| compound | symmetry | system | functional | remark | result |
|---|---|---|---|---|---|
| Mo2SSe3 | Pmm2 | Cr_Mo (site 3 of 4), 1 out of 8 | LAK | - | calculated max. energy gap near E_F 0.550 eV; calculated electronic gap between occupied and empty levels 0.550 eV |
| hafnium niobium titanium oxide (HfNb2TiO8) | Pm | V_Nb^0 (site 2 of 2), 24-atom supercell, referenced to the pure elements | r2SCAN+D3(BJ) | - | E_f 5.00 eV |
| manganese aluminum silicide (Mn2AlSi) | I4/mmm | (100) surface, slab thickness = 5.6 Å | DFT-r2SCAN | - | net magnetization 1.58 μ_B/atom |
| NbSn2TeS3Se2 | Cm | - | rev-vdW-DF2 | doubtful: it includes the strain energy of another functional's geometry | formation energy per atom -0.47 eV atom⁻¹ |
| rock-salt lead monoselenide | - | Hf_Pb, 1 out of 16 | DFT-r2SCAN | - | lattice parameter a 6.153 Å; average nearest-neighbor distance at the 6-coordinate dopant site 2.736 Å; change in cell volume per atom -1.219 % |
| scandium cobalt antimonide (Sc4CoSb) | C2/c | (110) surface, slab thickness = 12.8 Å | DFT-PBEsol | - | work function φ 3.67 eV |
| TiNi4P2 | P42/mnm | (001) surface, 5.3 Å film | SOGGA | doubtful: it includes the strain energy of another functional's geometry | specific surface energy 2.40 J m⁻² |
| (100)-oriented intermetallic Nb2W8Mo surface | C2/m | slab thickness = 15.6 Å | DFT-r2SCAN | - | calculated band gap 0.00 eV |
| melilite-type Sr2ZnGe2OS6 | - | - | DFT-HSE06 | - | polycrystalline shear modulus in the Voigt-Reuss-Hill approximation 23.80 GPa; VRH Young's modulus 61.02 GPa; C11 84.95 GPa; C12 35.74 GPa; C13 24.35 GPa; C33 81.83 GPa |
| (110)-oriented intermetallic La2ScAg surface | P4mm | slab thickness = 10.0 Å | PET-OMAD-S (machine-learned potential) | - | specific surface energy 0.73 J m⁻² |
| (100)-oriented intermetallic FePtNi surface | C2 | slab thickness = 8.5 Å | DFT-HSE06 | - | net magnetization 1.54 μ_B/atom |
| tin platinum oxide (SnPt2O6) | C2/m | two-dimensional (2D) nanosheet, 2 ML | DFT-PBEsol | doubtful | average electron effective mass 1.16 m₀ |
| MgTi2FeIr2Ga2 | P-4m2 | neutral Ti-on-Ga antisite, 32-atom cell, from the pure elements | MACE-MPA-0 (machine-learned potential) | - | E_f 0.19 eV |
| SrAgAuSnSe4 | C2 | - | DFT-r2SCAN | - | cell volume per atom 28.1 Å^3/atom |
| LiBaBi | P63/mmc | (11-20) surface, 12.4 Å film | DFT-r2SCAN | - | electron affinity 2.67 eV |
| intermetallic Sc4IrNi2 | R-3m | - | DFT-r2SCAN | - | D(E) averaged from about 0.4 eV below to about 0.4 eV above E_F 0.533 states/eV per atom |